Simulation summary

| Compound | System | Method | Remark | Bonded O–Si distance [Å] | Surface–adsorbate O–Fe bond length [Å] |
|---|---|---|---|---|---|
| α-cristobalite SiO2(101) with 4.9 single silanols per nm² | surface O atom (bonded to Si, and to Fe of the adsorbate; 0.3 Å below the adsorbate-free surface's top heavy atom) beside the adsorbed product of the step O-Fe(C5H5)* + HCOOH → O-Fe(O2CH)* + CpH (earlier: FeCp2 binds at O-H and loses Cp as CpH), coverage 0.61 per nm² | r2SCAN+rVV10 | the product may have lower forms | 1.59 | 1.82 |